Simulation summary

Q: What does r²SCAN give for MgSi16O32 (space group P2/m)?
A: The calculated band gap Eg is 2.82 eV.

Q: What does HSE06 give for La2GaN3 (space group C2/c)?
A: The calculated band gap Eg is 2.64 eV.

Task: estimate the HSE06 result for La6MoO12 (space group R-3).
Answer: calculated band gap Eg 3.92 eV

Task: estimate the HSE06 result for BaReN3 (space group C2/c).
Answer: calculated band gap Eg 2.78 eV

Q: What does HSE06 give for Sr3In2P4 (space group Pnnm)?
A: The calculated band gap Eg is 1.31 eV.

Task: estimate the HSE06 result for TiMoN2 (space group P-6m2).
Answer: calculated band gap Eg 0.00 eV

Q: What does DD-RSH-CAM with spin-orbit coupling give for Li2SnSe3 (space group Cc)?
A: The calculated band gap Eg is 2.80 eV.

Q: What does HSE06 give for LiPbP3O9 (space group P-1)?
A: The calculated band gap Eg is 6.10 eV.